r²SCAN gives the (112) face of calcium copper fluoride (CaCu$_2$F$_8$) (I422) (F termination above 2 F) an energy of occupied surface states above the valence band maximum of 0.58 eV and an isotropic part of the surface stress tensor (positive for tension) of 0.1 N/m.